First-principles data

DFT-r2SCAN predicts that Ge2S3Se in R-3m, rhombohedral has a GH of 34.60 GPa, a VRH-averaged elastic modulus E of 86.36 GPa, an elastic modulus C11 of 107.2 GPa, an elastic modulus C12 of 33.43 GPa, an elastic modulus C13 of 26.33 GPa and an elastic modulus C33 of 128.0 GPa. MACE-MPA-0+D3(BJ) (machine-learned potential) gives Hf2AsO2Br in P21, monoclinic a GH of 42.77 GPa, a VRH-averaged elastic modulus E of 115.4 GPa, a max. Γ phonon freq. (computed cell) of 493.8 cm⁻¹, a Poisson's ratio νH in the Hill approximation of 0.349, an aggregate compressional wave velocity VP of 4.446 km/s and a S-wave velocity of the polycrystalline material of 2.143 km/s. PET-OMat-S (machine-learned potential) predicts that MnFe6 in C2/m, monoclinic has a GH of 81.66 GPa, a VRH-averaged elastic modulus E of 207.5 GPa, a Poisson's ratio νH in the Hill approximation of 0.270, an aggregate compressional wave velocity VP of 5.631 km/s, a S-wave velocity of the polycrystalline material of 3.159 km/s and an elastic-constant Debye temperature TD of 466.3 K. DFT-PBEsol predicts that Mg4ZnO5 in C2/m, monoclinic has a GH of 110.7 GPa, a VRH-averaged elastic modulus E of 270.7 GPa and an orientationally averaged effective hole mass (harmonic average) of 1.211 m_e. PET-MAD-S 1.6 (machine-learned potential) gives AlIn5PAs5 in Pm, monoclinic a GH of 27.56 GPa, a VRH-averaged elastic modulus E of 71.53 GPa, a max. Γ phonon freq. (computed cell) of 357.1 cm⁻¹, a ΔE_mix vs. Pm In6PAs5 and Pm Al6PAs5 of 12.77 meV per atom, a Poisson's ratio νH in the Hill approximation of 0.298 and a Vickers hardness HV from an empirical formula of 4.162 GPa. MACE-MPA-0+D3(BJ) (machine-learned potential) gives Hf2S3Se in Cm, monoclinic a GH of 25.70 GPa, a VRH-averaged elastic modulus E of 63.83 GPa and a Poisson's ratio νH in the Hill approximation of 0.242. SevenNet-0 (machine-learned potential) predicts that Nb2Rh5Cu2Al5 in P4mm, tetragonal has a GH of 32.54 GPa, a VRH-averaged elastic modulus E of 91.77 GPa, an elastic modulus C11 of 202.9 GPa, an elastic modulus C12 of 160.8 GPa, an elastic modulus C13 of 152.2 GPa and an elastic modulus C33 of 194.7 GPa. MACE-MPA-0 (machine-learned potential) predicts that InGa3PSb3 in Cm, monoclinic has a GH of 23.80 GPa, a VRH-averaged elastic modulus E of 61.29 GPa, a max. Γ phonon freq. (computed cell) of 304.1 cm⁻¹ and a ΔE_mix vs. Cm In4PSb3 and Cm Ga4PSb3 of 21.49 meV per atom.